Calculated properties

| Crystal | Space group | Method | Formation energy [eV per atom] |
|---|---|---|---|
| Sc2InGa3N6 | P-3m1 | r²SCAN | -0.80 |